{"formula": "ζ-Cu₁₀Sn₃", "sg": "P6₃/m, no. 176", "case": "Ni at the Cu position (site 2 of 4), 1 in 20", "xc": "hybrid DFT (HSE06)", "remark": "doubtful", "substitution energy E_sub [eV]": -0.03}
{"formula": "trigonal MgZn₃Se₃Te", "sg": "P3m1, no. 156", "xc": "HISS", "calculated E_gap [eV]": 1.86}
{"formula": "trigonal MgAgCl₃", "sg": "P3̄1m, no. 162", "xc": "DFT (PBEsol)", "remark": "without LO-TO splitting", "highest phonon wavenumber at q = 0 (without LO–TO splitting) [cm⁻¹]": 303}
{"formula": "tetragonal Sc₅PtAu₄ (101) surface", "sg": "P4/mmm, no. 123", "case": "9.9 Å film", "xc": "DFT (PBEsol)", "electron work function [eV]": 3.71}